First-principles data

optB88-vdW//r²SCAN+rVV10 predicts that the reaction O-[C4H12NSi]* + HfCl4 → O-HfCl3* + [C4H12NSi]Cl at a full inhibitor layer of bis(dimethylamino)dimethylsilane (bound by SiMe2(NMe2)2 + H* → SiC4H12N* + C2H7N; 2.1 per nm²) on a-SiO2 with a surface OH coverage of 4.1 per nm² (in-plane cell area 1.45 nm²) (remark: not checked against measurements; from a constrained structure, not a true saddle; one patch of a glass that a learned potential made; the slab has a lower form) has a transition-state level, with the zero of energy at the separated reactants of 0.29 eV and a transition-state energy relative to the adsorbed state of 1.28 eV.
r²SCAN+rVV10 predicts that the reaction [C5H7O2]* + Mo(NtBu)2(NMe2)2 → NMe2* + [C5H7O2]Mo(NtBu)2(NMe2)* (Mo(NtBu)2(NMe2)2 = bis(tert-butylimido)bis(dimethylamido)molybdenum) at a full inhibitor layer of acetylacetone (enol) (bound by Hacac → C5H7O2* + ½ H2; 3.3 per nm²) on Mo(110) (clean surface) (in-plane cell area 1.54 nm²) (remark: not checked against measurements; from a constrained structure, not a true saddle) has a transition-state level, with the zero of energy at the separated reactants of 3.65 eV and a transition-state energy relative to the adsorbed state of 4.44 eV.
r²SCAN+rVV10 predicts that the reaction [C5HF6O2]* + Ru(EtCp)2 → EtCp* + [C5HF6O2]Ru(EtCp)* (Ru(EtCp)2 = bis(ethylcyclopentadienyl)ruthenium) at a full inhibitor layer of hexafluoroacetylacetone (enol) (bound by Hhfac → C5HO2F6* + ½ H2; 2.7 per nm²) on bare Cu(111) (1.48 nm² cell) (remark: not checked against measurements; from a constrained structure, not a true saddle) has a transition-state level, with the zero of energy at the separated reactants of 3.50 eV and a transition-state energy relative to the adsorbed state of 4.20 eV.
optB88-vdW//r²SCAN+rVV10 predicts that the reaction TaCl5 → TaCl5* (between the inhibitors) at a full inhibitor layer of (dimethylamino)trimethylsilane (bound by SiMe3(NMe2) → SiC5H14N* + ½ H2; 2.0 per nm²) on W(110) (clean surface) (in-plane cell area 1.48 nm²) (remark: not checked against measurements; the inhibitors move aside, over an unknown barrier; the top may be a constrained point on the way into the layer) has a transition-state level, with the zero of energy at the separated reactants of -0.20 eV and a transition-state energy relative to the adsorbed state of 0.63 eV.
HSE06-D3(BJ)//r²SCAN+rVV10 gives the reaction SiH2(g) + CH3* → CH2(SiH3)* (insertion in a surface bond) at a surface C atom on otherwise H-covered 4H-SiC(000-1) (a neighbouring C bears H, 0.98 nm² cell) (remark: not checked against measurements; a structure isn't fully relaxed) a ΔE‡ measured from the infinitely separated reactants of 0.28 eV.
r²SCAN+rVV10 gives the reaction Si-N + NH3 → Si-NH2 + H-N of one molecule with one Si-N bond in amorphous SiOCN containing 11 atomic percent hydrogen (modeled as Si40O40N18C10H14) (minimum from a search over such bonds) (remark: barely checked against measurements; the glass is a bond-switching model; probably about 0.2 eV too low, to judge by coupled cluster on molecules) a ΔE‡ (relative to the separated gas molecule and glass) of 0.35 eV.
HSE06-D3(BJ)//r²SCAN+rVV10 predicts that the reaction [C2H2N3]* + MoCl5 → Cl* + [C2H2N3]MoCl4 at a full inhibitor layer of 1,2,4-triazole (bound by triazole + NH2* → C2H2N3* + NH3; 3.4 per nm²), less one molecule per cell, on amorphous Si3N4 with 4.3 NH2 and 4.3 NH per nm² (1.16 nm² cell) (remark: not checked against measurements; its edge-sharing tetrahedra may be unusually reactive; one patch of a glass that a learned potential made; the slab has a lower form) has a transition-state level, with the zero of energy at the separated reactants of 0.30 eV, a transition-state energy relative to the adsorbed state of 1.99 eV, a ΔE_r for forming the adsorbed products from the non-interacting reactants of -0.69 eV and a reaction energy including product desorption, relative to the separated reactants of 0.22 eV.
optB88-vdW//r²SCAN+rVV10 predicts that the reaction [C5H14NSi]* + CoCp2 → C5H5* + [C5H14NSi]Co(C5H5)* (CoCp2 = bis(cyclopentadienyl)cobalt) at a full inhibitor layer of (dimethylamino)trimethylsilane (bound by SiMe3(NMe2) → SiC5H14N* + ½ H2; 2.0 per nm²), less one molecule per cell, on bare Co(0001) (1.47 nm² cell) (remark: not checked against measurements; from a constrained structure, not a true saddle) has a transition-state level, with the zero of energy at the separated reactants of 1.57 eV and a transition-state energy relative to the adsorbed state of 2.93 eV.